Q: What does PBEsol give for spinel CuCrTiS4 in Imma, No. 74?
A: The total magnetic moment per atom is 0.41 μB/atom.

Q: What does PBEsol give for a neutral Al monovacancy (site 2 of 2) in trigonal AlB2As2P in P3m1, No. 156 (supercell of 48 atoms)?
A: The mean radial displacement of the defect's first coordination shell (positive outward) is -0.347 angstrom and the greatest distance moved by any host atom is 0.410 angstrom.

Q: What does SevenNet-0 (machine-learned potential) give for SnGeO4 in Pmmm?
A: The bulk modulus is 190 GPa.

Q: What does PBEsol give for a (110) slab of B2 NiAl in Pm-3m, No. 221 (film 12.1 angstroms in thickness)?
A: The density of states N(E) averaged over approximately EF ± 0.2 eV is 0.470 states/eV per atom.

Q: What does vdW-DF-C09 give for a film, in (10-10) orientation, of ZrN (approximately 8 Å thick, with Ta on the outermost Zr sites)?
A: The density of states N(E) averaged over approximately EF ± 0.2 eV is 0.328 states/eV per atom.

Task: estimate the AM05 result for dhcp Al (remark: doubtful).
Answer: density of states N(E) averaged over approximately EF ± 0.4 eV 0.428 states/eV per atom

Task: estimate the HSE06@PBE result for a (010) slab of monoclinic AlB3N2P2 in Cm, No. 8 (film 7.6 angstroms in thickness).
Answer: theoretical Eg (direct) 1.908 eV

Task: estimate the PBE result for a (11-20) slab of hcp Pt (film 8.3 angstroms in thickness).
Answer: density of states N(E) averaged over approximately EF ± 0.2 eV 2.147 states/eV per atom

Q: What does LDA give for a Sb-for-S substitution (next to 3 Cr and 1 Cu) in tetragonal CuAlCr4S8 in I-4m2, No. 119 (on 1 of 16 sublattice sites) (remark: doubtful: it includes the strain energy of another functional's geometry)?
A: The ΔE_sub is 2.90 eV.

Task: estimate the r²SCAN result for a (100) slab of orthorhombic NbMoAs2 in Imm2, No. 44 (film 10.0 angstroms in thickness).
Answer: vacuum work function 4.37 eV

Q: What does PBE+D3(BJ) give for a neutral N-on-Al antisite in Al3GaN4 in Pm-3m (32-atom cell, from the pure elements) (remark: doubtful: it includes the strain energy of another functional's geometry)?
A: The defect formation enthalpy ΔHf is 9.04 eV.

Task: estimate the r²SCAN result for a neutral Si vacancy (site 1 of 4) in IrPt2PdSi4 in Pm (32-atom cell, from the pure elements) (remark: doubtful: it includes the strain energy of another functional's geometry).
Answer: defect formation enthalpy ΔHf 1.57 eV

Task: estimate the PBE result for a Fe-for-Zn substitution (site 1 of 2) in trigonal ordered Mg0.5Zn0.5O in P3m1, No. 156 (on 1 of 8 sublattice sites) (remark: doubtful: the moment doesn't fit the electron count, so bands are partly filled on this k-mesh).
Answer: theoretical maximum gap around the Fermi energy 1.053 eV and theoretical energy gap between occupied and unoccupied states 0.000 eV
In experiments on Mg0.5Zn0.5O (alloy), the band gap is 4.5 eV (film).

Task: estimate the revPBE+D3(BJ) result for the (11-20) surface of In2GaSbAs2 in P3m1 (8.8 Å film).
Answer: E_vac − E_VBM 4.70 eV

Task: estimate the PBEsol result for a neutral Al monovacancy (next to 6 Al and 6 Ni) in trigonal TiNi2Al3 in P-3m1, No. 164 (supercell of 24 atoms).
Answer: density of states N(E) averaged over approximately EF ± 0.4 eV 0.765 states/eV per atom

Task: estimate the AM05 result for a neutral native Al interstitial in trigonal YInAlN3 in P3m1, No. 156 (24-atom supercell, referenced to the pure elements) (remark: doubtful: it includes the strain energy of another functional's geometry).
Answer: defect formation enthalpy ΔHf 4.54 eV

Task: estimate the PBEsol result for a (100) slab of tetragonal CaGaN in P4/nmm, No. 129 (film 3.5 angstroms in thickness).
Answer: E_vac − E_VBM 2.94 eV

Task: estimate the PBEsol result for tetragonal ordered Ba0.5Sr0.5Bi3 in P4/mmm, No. 123.
Answer: density of states N(E) averaged over approximately EF ± 0.4 eV 0.546 states/eV per atom

Q: What does PBEsol give for a (001) slab of anatase-type ZrO2 (film 8.0 angstroms in thickness)?
A: The surface formation energy is 1.22 J/m².
Measurements on ZrO2 (monoclinic, P21/c) find a mean surface energy of 1.9 J/m² (surface enthalpy, derived from experimental data).

Task: estimate the WC result for a (100) slab of tetragonal In3AsSb2 in I-4m2, No. 119 (film 9.0 angstroms in thickness).
Answer: E_vac − E_VBM 4.50 eV

Task: estimate the PBEsol result for GaSc3O6 in R3 (remark: doubtful: it includes the strain energy of another functional's geometry).
Answer: ΔHf -3.16 eV/atom

Task: estimate the PBEsol result for a (100) slab of tetragonal Sb2POCl in P4/nmm, No. 129 (film 3.9 angstroms in thickness).
Answer: E_vac − E_VBM 4.95 eV

Q: What does MACE-MPA-0 (machine-learned potential) give for rhombohedral ScNbCo2Sb2 in R3m, No. 160?
A: The ΔHf is -0.56 eV/atom.

Q: What does TPSS give for a Cl-for-S substitution (site 1 of 2) in trigonal ordered PtS0.5Se0.75Te0.75 in P3m1, No. 156 (25% Cl doping)?
A: The density of states N(E) averaged over approximately EF ± 0.4 eV is 0.379 states/eV per atom.